Formula; Symmetry; Functional; Spin polarisation of the current, negative for the minority spin [%]; Lowest plasma frequency of any direction [eV]; Highest plasma frequency of any direction [eV]; Resistivity times mean free path [10⁻¹⁶ Ω m²]; Resistivity times mean free path, along the best axis [10⁻¹⁶ Ω m²]; Resistivity times mean free path, along the worst axis [10⁻¹⁶ Ω m²]
perovskite strontium molybdate(IV); No. 221; r²SCAN; 0.0; 3.32; 3.32; 20.7; 20.7; 20.7
MgAu2Ga; No. 225; r²SCAN; 0.0; 7.88; 7.88; 10.0; 10.0; 10.0